Calculated properties

## Co segregated at the Σ9 (114)[1-10] symmetric tilt grain boundary in bcc W, lowest-energy site, one solute atom per 0.85 nm²
r2SCAN meta-GGA results
nearest W neighbour distance from the Co solute: 2.49 Å
net Bader charge of the Co solute: -0.58 e
local magnetic moment of the Co solute from Hirshfeld analysis: 1.27 μ_B
site volume of the Co solute from Voronoi tessellation: 14.3 Å^3